DFT results

tetragonal RbGdTe4 (100) (space group P4/nbm), film 10.1 angstroms in thickness | HSEsol | electron affinity (EA) 3.54 eV
HfZr4N5 (space group I4/mmm), Ti substituting for Zr (site 1 of 2), 25% Ti | LDA | average DOS within approximately ±0.4 eV of the Fermi level 0.366 states/eV per atom
orthorhombic YbNiC2 (010) (space group Amm2), film 4.5 angstroms in thickness | GGA-PBEsol (remark: 4f levels left out) | computed smallest direct gap 0.792 eV
rock-salt InSe (space group Fm-3m), (001) surface, 17.4 Å film | HSE | average DOS within approximately ±0.2 eV of the Fermi level 0.371 states/eV per atom
orthorhombic AuBiOS (space group Cmme), Mg dopant on a Bi site, 1 out of 8 | r²SCAN+SOC | average DOS within approximately ±0.4 eV of the Fermi level 0.125 states/eV per atom
tetragonal Fe8N (101) (space group I4/mmm), film 4.1 angstroms in thickness | HSE (remark: doubtful) | vacuum work function 4.58 eV
monoclinic hafnium trisulfide (HfS3) (space group P21/m), Ge dopant on a S site (site 3 of 3), 1 out of 24 | DD-RSH-CAM (remark: doubtful) | computed widest DOS gap near the Fermi level EF 0.896 eV; vs experiment: undoped HfS3 (ZrSe3 type, P21/m): optical gap 1.95 eV (diffuse reflectance spectroscopy)
Cd3Zn5S5Se3 (space group Cm), Br substituting for Se (next to 2 Cd and 2 Zn), 1 in 6 | HSE | computed widest DOS gap near the Fermi level EF 1.923 eV | computed energy separation between the highest filled and lowest empty states 0.000 eV
CaNiCu4 (space group P-6m2), neutral Ca interstitial, 36-atom cell | LDA | average DOS within approximately ±0.4 eV of the Fermi level 0.408 states/eV per atom
rutile tin dioxide, Co dopant on a Sn site, 1 out of 8 | HSE | computed widest DOS gap near the Fermi level EF 1.539 eV | computed energy separation between the highest filled and lowest empty states 1.539 eV | total magnetic moment per cell 1 μB | maximum site-projected spin moment 1.142 μB; vs experiment: undoped SnO2 (P42/mnm): band gap 3.5 eV (approximate)
Ga8Te3Se4S (space group P1), Br substituting for Te (site 1 of 3), 1 in 6 | rVV10 (remark: doubtful) | energy of substitution -0.12 eV
tetragonal Zn4SSe3 (space group P-4m2), Cu dopant on a Zn site (next to 4 Se), 1 out of 16 | LDA (remark: doubtful) | total magnetic moment per cell 0.334 μB | maximum site-projected spin moment 0.102 μB
cubic NbCo3C4 (space group Pm-3m) | PET-OMat-S (machine-learned potential) | mean atomic volume 9.1 Å³/atom
In4P3Sb (space group R3m), (11-20) surface, 4.3 Å film | r²SCAN | computed energy band gap 1.94 eV
tetragonal VRu2Ni (space group P4/mmm) | GGA-PBEsol | average DOS within approximately ±0.4 eV of the Fermi level 0.822 states/eV per atom
MoRuGe (space group P-6m2), (11-20) surface, 6.3 Å film | r²SCAN | vacuum work function 4.63 eV